First-principles data

Crystal; Symmetry; System; Functional; Remark; Result
titanium disilicide (TiSi₂); Fddd; In_Si center, rich limits set by the pure elements or spontaneous vacancies, ignoring other compounds; RPBE on r²SCAN geometries; not checked against measurements; "E_sol(In), Ti-rich, μ_In = E_bulk(In) 1.11 eV; E_sol(In), Si-rich, μ_In = E_bulk(In) 1.89 eV"
borosilicate glass with four B for every 15 Si, containing one interstitial Al atom; -; charge +3, Fermi level at mid-gap, mean over cells' lowest sites; PBEsol on r²SCAN geometries; "not checked against measurements; the glass is a bond-switching model"; "dissolution energy relative to bulk Al 4.64 eV; solution energy relative to a free Al atom 0.83 eV"
purple plague (AuAl₂); Fm3̄m; N bound to the Au vacancy, N next to 4 Al, including the vacancy's formation, N taken from N2 gas, removed Au referred to the pure element; PBEsol on rescaled r²SCAN geometries; not checked against measurements; "solution energy E_sol excluding zero-point energy 1.93 eV; impurity solution energy after r2SCAN zero-point correction 1.93 eV"
TiC; Fm-3m; B trapped at a vacancy of Ti, B next to 4 C, host C displaced off the lattice sites, including the vacancy's formation, B taken from α-rhombohedral B, removed Ti referred to the pure element; RPBE on rescaled r²SCAN geometries; not checked against measurements; solution energy E_sol excluding zero-point energy 4.63 eV
pentatitanium trisilicide (Ti₅Si₃); P6₃/mcm; Cu_Ti center, the lowest of the inequivalent sites; optB86b-vdW on r²SCAN geometries; not checked against measurements; heat of solution of copper (references: bulk Cu and bulk Ti) 1.68 eV
non-crystalline Al₂O₃; -; one N2 molecule, at one cell's lowest site, centred 2.16 Å from the nearest atom of the undisturbed glass, closest contact N to O 2.36 Å; r²SCAN on r²SCAN+rVV10 geometries; "not checked against measurements; a learned potential made the glass; for the intact gas, which may also react with the glass"; incorporation energy E_inc (free-gas reference, negative means bound) 1.25 eV
an extra Co atom in hydrogenated amorphous silicon nitride (SiN:H) with 20% H; -; charge +1, Fermi level at mid-gap, mean over cells' lowest sites; r2SCAN; "not checked against measurements; the glass is a bond-switching model; the glass settled further in some cells"; "dissolution energy relative to bulk Co 1.80 eV; solution energy relative to a free Co atom -2.82 eV"
titanium diboride (TiB₂); P6/mmm; Mo_Ti center; RPBE on r²SCAN geometries; "not checked against measurements; may not be converged with the cell's size"; heat of solution of molybdenum (references: bulk Mo and bulk Ti) 1.77 eV